Formula & Space group & Case & Method & Surface energy per unit area [J/m^2] \\
\hline
CdHg2ZnS4 & P3m1 & (11-20) surface, 4.0 Å film & MACE-MPA-0 (machine-learned potential) & 0.1 \\